Q: What does r²SCAN give for Au1 K3 O2 in P4₂/mnm?
A: The hole mass (in the ab plane) is 6.2 m_e and the hole mass (along c) is 24 m_e.

Task: estimate the r²SCAN result for La1 S3 Y2 in P3̄m1.
Answer: plasma frequency 5.65 eV, rms Fermi velocity 7.55 ×10⁵ m/s, resistivity times mean free path 12.5 ×10⁻¹⁶ Ω m², lowest plasma frequency 5.53 eV, highest plasma frequency 5.89 eV and resistivity times mean free path along best axis 11.7 ×10⁻¹⁶ Ω m²

Q: What does r²SCAN give for LaHfTa3O11 in C2?
A: The field gradient Vzz (Hf) is -21.4 ×10²¹ V/m², the field gradient's asymmetry (Hf) is 0.94, the quadrupole coupling size (Hf) is 1746 MHz and the highest NQR line (Hf) is 338 MHz.

Task: estimate the r²SCAN result for In1 N8 Na4 Np3 in C2/m.
Answer: net spin moment (with spin-orbit coupling) 1.79 μB per formula unit

Task: estimate the r²SCAN result for Al1 C1 Hf3 N1 in P3̄m1.
Answer: unscreened plasma energy of free electrons 3.08 eV, least unscreened plasma energy over polarisations 1.86 eV, lowest plasmon 17.87 eV, sunlight absorbed by an opaque piece 46 %, daylight through a 10 nm film 22 % and width of hyperbolic range 0.00 eV

Q: What does r²SCAN give for CeCuInS3 in Cmcm?
A: The field gradient Vzz (Cu) is -0.64 ×10²¹ V/m², the field gradient's asymmetry (Cu) is 0.36, the quadrupole coupling size (Cu) is 3.40 MHz, the highest NQR line (Cu) is 1.74 MHz, the field gradient Vzz (In) is 1.81 ×10²¹ V/m² and the field gradient's asymmetry (In) is 0.07.

Task: estimate the r²SCAN result for MgFe6P4 in P-6m2.
Answer: absorption of a small sphere in water (400 to 700 nm) 14 μm²/μm³ and absorption of a small sphere in water (700 to 1350 nm) 5.3 μm²/μm³

Task: estimate the r²SCAN result for O12 Pb1 Rb2 W3 in R3̄m.
Answer: energy above hull 36 meV/atom, cohesive energy 5.58 eV/atom, density 6.56 g/cm³ and formation energy with spin-orbit coupling -2.098 eV/atom